PBEsol predicts that a neutral Ni vacancy (site 2 of 2) in NbNi3 (Pmmn) (32-atom cell, Ni-rich) has a formation enthalpy of 2.02 eV.
PBEsol predicts that a (001) film of Ni (about 9 Å thick) has an average DOS within approximately ±0.2 eV of the Fermi level of 1.674 states/eV per atom, an electron spin polarization in an energy window around E_F of -79.36 % and a max. atomic spin moment m_s of 0.768 μB.
PBEsol predicts that a (100)-oriented tetragonal SnHfSr2O6 surface (I4/m) (8.7 Å film) has an ionization potential (IP) of 5.73 eV.
HSE06@PBE predicts that a sheet of CdI2-type SnSe2 (4 layers) has an EA of 5.13 eV. Measurements on SnSe2 (P-3m1) find an electron affinity of 5.18 eV (n-type).
PBE predicts that substitutional Cu on the Ni site (next to 8 Co, 2 Mn and 2 Ni) in tetragonal Ni3Co4Mn (P-4m2) (16.7% Cu) has a cell length a of 3.556 angstrom, a cell parameter along the c axis of 7.064 angstrom, a mean dopant-site bond length (CN = 12) of 2.518 angstrom and an atomic volume change ΔΩ/Ω_0 of 0.529 %.
r²SCAN+rVV10 predicts that a sheet of monoclinic WNbSe4 (C2/m) (1 layer) has a WF of 5.52 eV.
MACE-MPA-0 (machine-learned potential) predicts that a neutral W vacancy in trigonal WNbS2Se2 (P3m1) (24-atom cell, from the pure elements) (remark: doubtful: it includes the strain energy of another functional's geometry) has a formation enthalpy of 3.38 eV.
HSE06 predicts that a (010)-oriented orthorhombic ZnHg2Te3 surface (Imm2) (13.3 Å film) has an ionization potential (IP) of 5.40 eV.
PBE+D3(BJ) predicts that a sheet of SnPtS4 (C2/m) (2 layers) has an EA of 5.03 eV.
PBEsol predicts that In2Hf2O7 (C2/m) (remark: without LO-TO splitting) has a top zone-centre optical mode of 910 1/cm.
PBEsol predicts that a (111)-oriented L12 Zn3Ti surface (11.1 Å film) has a surface formation energy of 1.65 J/m2.
LDA gives a (10-10)-oriented hexagonal ZrN surface (P63/mmc) (8.2 Å film) a WF of 3.80 eV. In experiments on ZrN (Fm-3m), the work function is 3.9 eV.
PBEsol gives monoclinic CdZn7S4Se3Te (Pm) (remark: doubtful: it includes the strain energy of another functional's geometry) a ΔE_f of -0.61 eV/atom.
r²SCAN+D4 gives a neutral Ca vacancy in CaSb2 (Cmcm) (30-atom cell) an average DOS within approximately ±0.4 eV of the Fermi level of 0.332 states/eV per atom.
PBE predicts that a (11-20)-oriented rhombohedral TaSiC2 surface (R3m) (6.4 Å film) has an EA of 4.04 eV.
r²SCAN gives a (100)-oriented rutile-type SiO2 surface (6.3 Å film) an EA of 3.64 eV. Measurements on SiO2 (phase not stated) find an electron affinity of 0.9 eV.
PET-OMat-S (machine-learned potential) gives monoclinic CrMoSi2 (P21) a K_0 of 185 GPa.
LDA gives a (11-20)-oriented 2H-InAs surface (4.4 Å film) (remark: doubtful: it includes the strain energy of another functional's geometry) a surface formation energy of 0.51 J/m2. As measured, InAs (F-43m) has a surface energy of 0.43 J/m² (single crystal, (110) face, indentation).
SevenNet-l3i5 (machine-learned potential) predicts that cubic perovskite CsHgF3 (Pm-3m) has a K_0 of 48 GPa.
PBE gives substitutional N on the O site (site 4 of 5) in orthorhombic NbPb2AlO6 (Pmm2) (8.33% N) a total spin moment per cell of 0.999 μB and a max. atomic spin moment m_s of 0.457 μB.
r²SCAN gives substitutional P on the O site in rhombohedral CsIO3 (R3m) (1 in 27) a total spin moment per cell of 1 μB and a max. atomic spin moment m_s of 0.408 μB.
PBEsol predicts that the (10-10) surface of CoNiSi4 (R-3m) (6.5 Å film) has a WF of 4.90 eV.
r²SCAN predicts that a neutral As interstitial in InAlPAs (R3m) (32-atom cell) has a maximum host-atom displacement Δr_max of 0.710 angstrom.
PBE+D3(BJ) predicts that a neutral Ti interstitial in hexagonal MoTiS4 (P-6m2) (24-atom cell) has an average DOS within approximately ±0.4 eV of the Fermi level of 0.414 states/eV per atom.